Computed values

Sn(110) on a Gd2BiO2(101) substrate, fit 3 / r2SCAN+rVV10 / work of separation per unit area: 0.947 J m-2 / smallest cross-interface atomic separation: 2.18 Å / ΔΦ (Sn relative to Gd2BiO2): 2.18 eV
MoSi2(101) on a Bi2Se3(0001) substrate / r2SCAN+rVV10 (remark: this method failed a lab check: work of separation) / work of separation per unit area: 0.732 J m-2
Os(0001) on La-ended La2SiO5(010) (X1 oxyorthosilicate structure) / r2SCAN+rVV10 (remark: this method failed a lab check: a work of adhesion's change between two substrates) / interface separation energy: 1.11 J m-2 / adhesion energy Wad (capped at twice the metal's surface energy): 1.11 J m-2 / angle of contact: 134 deg
MgI2(0001) on a CaMg2N2(0001) substrate / r2SCAN+rVV10 / work of separation per unit area: 0.240 J m-2 / smallest cross-interface atomic separation: 3.27 Å / interfacial dipole energy: -0.354 eV
TaGe2(10-10) on a Cu(111) substrate, fit 2 / r2SCAN+rVV10 / work of separation per unit area: 2.69 J m-2 / smallest cross-interface atomic separation: 2.45 Å / ΔΦ (TaGe2 relative to Cu): -0.969 eV
KAs(010) on a WSe2(0001) substrate / r2SCAN+rVV10 / work of separation per unit area: 0.226 J m-2 / smallest cross-interface atomic separation: 3.27 Å / interfacial dipole energy: -1.60 eV
Y2C(0001) on a Hf5Si3(10-11) substrate / r2SCAN+rVV10 / work of separation per unit area: 2.36 J m-2 / smallest cross-interface atomic separation: 2.78 Å / ΔΦ (Y2C relative to Hf5Si3): 0.00951 eV
Fm-3m LaSe(100) on P4/nmm Ba2OTe(001) / r2SCAN+rVV10 (remark: this method failed a lab check: work of separation) / work of separation per unit area: 0.459 J m-2